Simulation summary

## zirconium ruthenium phosphide (ZrRuP) (P31m), neutral zirconium vacancy defect, cell size N$_{atoms}$ = 27
r2SCAN results
mean outward shift of the defect site's first shell of neighbours: -0.023 Å
largest shift of a host atom: 0.388 Å

## CrCo$_2$Ni$_9$ (P4/mmm)
r2SCAN results
density of states within about 0.4 eV of the Fermi level: 1.092 states/eV per atom
spin polarisation near the Fermi level: -41.91 %
largest spin moment on one atom: 2.435 μB

## Na$_5$CuO$_2$Te (P4/mmm), substitutional arsenic impurity at the tellurium site, 1-in-4 replacement
PBEsol results
remark: doubtful: two programs disagree under PBEsol
computed widest gap near the Fermi level: 1.173 eV

## InTaO3 (C2/m), (100) surface, 9.5 Å film
HISS results
computed band gap: 1.59 eV